LaO2 in P-1 / DFT-PBEsol / average volume per atom: 15.8 Å³ per atom
Pd6AlSn2 in P-62m / SG4 / electronic density of states near the Fermi level (within about 0.2 eV): 0.333 states/eV per atom
Hf3Zn2In, slab model of the (101) surface, about 12 Å thick ({301} on the underlying tetragonal axes), with Al for the outermost Zn / DFT-HSE06 / E_vac − EF: 3.99 eV
Sc3FeIn3Ge2 in P-62m / DFT (LDA) (remark: doubtful: it includes the strain energy of another functional's geometry) / formation energy from the elements: -0.49 eV per atom
Co2PdSi2 in P4/mbm, Bi replacing Si, 1 in 12 / DFT-r2SCAN / ΔE_sub: 3.90 eV
NbV5 in P-3m1, (10-10) surface, 3.7 Å film / AM05 (remark: doubtful: it includes the strain energy of another functional's geometry) / surface energy σ: 3.07 J m-2
YNi2Ga, (11-20) film, about 12 Å thick (on the ordered crystal's own axes), with In for the outermost Ga / DFT-HSE06 / calculated band-gap energy: 0.00 eV
barium aluminum tantalate (Ba2AlTaO6) in Fm-3m, neutral Ta antisite on the Al site, 40-atom cell / DFT-PBEsol (remark: doubtful: the moment doesn't fit the electron count, so bands are partly filled on this k-mesh) / net spin magnetization integrated over the cell: 1.333 μB / largest atomic spin magnetic moment: 0.259 μB
Ag2CuSnSe4 in I-4, Fe replacing Cu, 1 in 4 / DFT-PBEsol / ΔE_sub: 0.04 eV
Mg14CrGa in P-6m2, neutral Ga interstitial, 32-atom cell / DFT-PBEsol / largest host-atom relaxation distance: 0.690 Å
tin(II) monofluorophosphate (SnPO3F) in P21/c / vdW-DF-cx / formation energy from the elements: -2.06 eV per atom
La2Rh4GaAs3 in C222 / WC / electronic density of states near the Fermi level (within about 0.4 eV): 0.666 states/eV per atom
Zn3SSeTe(100) surface in Imm2, 6.1 Å film / DFT-r2SCAN / electron affinity: 3.52 eV
Ti3In3Al2(10-10) surface in P-62m, 12.8 Å film / DFT-PBEsol / electronic density of states near the Fermi level (within about 0.2 eV): 0.746 states/eV per atom
Ti3C2As in P63/mmc, neutral Ti vacancy (6-fold site), 48-atom cell / r2SCAN+D3(BJ) / electronic density of states near the Fermi level (within about 0.4 eV): 0.396 states/eV per atom
Pd8InSn2 in Immm / DFT-r2SCAN / electronic density of states near the Fermi level (within about 0.4 eV): 0.317 states/eV per atom